1. amorphous Al2O3 with 7.2 OH per nm², tricarbonyl(cycloheptatriene)molybdenum adsorbed on a full inhibitor layer of (dimethylamino)trimethylsilane (bound by SiMe3(NMe2) + H* → SiC3H9* + C2H7N; 2.7 per nm²), less one molecule per cell,, 1.11 nm² cell, gas at 10 Pa: transition-state theory on optB88-vdW//r²SCAN+rVV10 (remark: not checked against measurements; one patch of a glass that a learned potential made; the slab has a lower form; with estimated vibrations) log10 of the fractional coverage of physisorbed or chemisorbed intact molecules in equilibrium with the gas at 250 °C, not counting reactions -4.7
2. amorphous SiO2 with 4.1×10¹⁴ OH/cm², reaction O-H* + MoO2Cl2 → O-MoO2Cl* + HCl at a full inhibitor layer of bis(dimethylamino)dimethylsilane (bound by SiMe2(NMe2)2 + H* → SiC4H12N* + C2H7N; 2.1 per nm²), less one molecule per cell,, 1.45 nm² periodic slab, gas held at 10 Pa: transition-state theory on rev-vdW-DF2//r²SCAN+rVV10 (remark: not checked against measurements; a higher saddle may lie on the way; an unconfirmed saddle; one patch of a glass that a learned potential made; the reference layer relaxed to a lower form; the slab has a lower form; with estimated vibrations) Arrhenius activation energy for reaction from the adsorbed state (400 °C) 0.84 eV, decadic logarithm of the rate coefficient in s⁻¹ for reaction out of the adsorbed state at 400 °C 6.9, log kb (base 10, backward reaction, s⁻¹) at 400 °C 11.5, log10 of the reactive sticking probability at 400 °C -6.8
3. Ru (P63/mmc), cleavage through a sheet of Ti on Ru sites in the (0001) plane, 3.95 Ti per nm² or 1 per 4 primitive cells of the plane, neutral cell, cut between atomic planes 2.13 Å apart: PBEsol on rescaled r²SCAN geometries (remark: the same calculation in r2SCAN missed its lab check) segregation energy per Ti atom from the bulk to the relaxed fracture surface (negative for an embrittler) -0.29 eV, relative change in relaxed W_sep vs. the pure crystal -3.0 %
4. amorphous InGaZnO4 with a low mass density of 5.53 g cm⁻³, Ga atom (bonded to 4 O; 3.32 Å from the defect) at an O vacancy (charge +2; the missing O was bonded to 1 In, 2 Ga and 1 Zn; nearest metals In at 2.4 Å, Ga at 2.5 Å, Zn at 2.5 Å, Ga at 2.7 Å and Ga at 3.3 Å): HSE06 on r²SCAN geometries (remark: such values missed their lab check; a learned potential made the glass) ⁷¹Ga quadrupole coupling constant (C_Q) -15.7 MHz
5. BC adsorbed on Mo(110): optB88-vdW//rev-vdW-DF2 (remark: the same calculation in rev-vdW-DF2 missed its lab check) E_f [BH3(g)/CH4(g)/H2(g) reference] -0.41 eV
6. amorphous InGaZnO_x (In/Ga/Zn molar ratio 1/2/1), Ga atom (bonded to 5 O; to 4 O without the defect; 2.45 Å from the defect) at interstitial H (charge +1; as a hydroxyl; nearest metals Ga at 2.4 Å, Ga at 2.4 Å, Ga at 2.7 Å, Ga at 2.8 Å and Ga at 3.2 Å): HSE06 on r²SCAN geometries (remark: such values missed their lab check; a learned potential made the glass; includes a lasting rearrangement of the glass) ⁷¹Ga quadrupole coupling constant (C_Q) -14.8 MHz
7. a shorted capacitor of tetragonal (P4mm) BaTiO3 (001) between SrO-ended SrRuO3(001) electrodes, 17 cation planes thick, ending in TiO2, cubic perovskite SrRuO3 strained to fit the film, abrupt single-domain model, with Hf in place of all the outermost cations at its top interface, polarized away from the top interface: r²SCAN+rVV10 (remark: the same calculation in HSE06 missed its lab check) electron barrier height for polarization directed away from the interface 1.02 eV, electron Schottky barrier height with polarization pointing toward the interface 0.34 eV, hole Schottky barrier height with polarization pointing away from the interface 1.19 eV, hole Schottky barrier height with polarization pointing toward the interface 1.87 eV
8. Sr3Ti2O7 member of the Ruddlesden-Popper homologous series, (001) film at +1% biaxial strain, space group Fmm2: DFT-PBEsol (remark: not checked against measurements; its symmetry isn't settled) lowest zone-center optical phonon frequency of the 24-atom cell without LO-TO splitting 23 cm⁻¹, maximum optical phonon frequency at Γ (24-atom cell, LO–TO splitting neglected) 792 cm⁻¹
9. asymmetric 61° (2 4 -3)/(-1 -5 3) GB in C54-phase TiSi2, a-axis shortest, c-axis longest: PBEsol + Landauer transport (remark: the same calculation in r2SCAN missed its lab check on pure metals' clean boundaries) AR 2.12 fΩ m², mean electron reflectivity seen from the (2 4 -3) grain 57.4 %, mean electron reflectivity seen from the (-1 -5 3) grain 56.7 %, Landauer G/A 0.2687 ×10¹⁵ S/m²
10. hydroxylated monoclinic HfO2(-111) surface (2.3 terminal OH/nm², 2.3 bridging OH/nm²), surface Hf atom (bonded to 6 O, and to O of the adsorbate; 1.8 Å below the adsorbate-free surface's top heavy atom) beside the adsorbed product of the step O-MoF5* + H2O → O-MoF4(OH)* + HF (earlier: MoF6 binds at O-H and loses F as HF), surface concentration Γ = 0.76 nm⁻²: HSE06 ΔSCF on r²SCAN+rVV10 geometries (remark: its lab check passed, but had no case like this; the product may have lower forms; less sure for a transition metal in a compound) Hf 4f7/2 core-level shift with respect to the substrate line 0.18 eV
11. c-elemental silicon, interstitial Ir atom, N↑ − N↓ equivalent to 0 μB at q = +1 and 1 μB at q = 0: HSE06 + one-dimensional multiphonon theory (remark: the spin is unsure; from an extrapolated curve; such values missed their lab check badly, and real capture can be far faster) direct non-radiative multiphonon capture cross-section for holes at room temperature, defect initially in charge state 0 4.9e-15 cm², direct non-radiative multiphonon capture cross-section for holes at 150 K, defect initially in charge state 0 1.1e-15 cm², direct non-radiative multiphonon capture cross-section for holes at 450 K, defect initially in charge state 0 8.1e-15 cm², direct multiphonon hole capture coefficient at room temperature for the defect in charge state 0 7.6e-08 cm³/s, Ea of the hole-capture cross-section σp(T) around 300 K (initial charge state q = 0) 0.04 eV
12. Hf0.5Zr0.5O2:Ca (Pca2₁, 3.12% cation-site substitution, 1.56% of O sites vacant for charge balance), film orientation (111), biaxial strain +2%, one Zr16Hf15CaO63 SQS, switching path: uniform, polar ↔ spacer layer swap: DFT-PBEsol (remark: not checked against measurements; another path to the same state is lower) polarisation switching barrier 69.9 meV per formula unit